ordered BeSe₀.₅S₀.₅ [P6₃mc, no. 186]; HSE06 hybrid DFT; formation energy: -1.05 eV per atom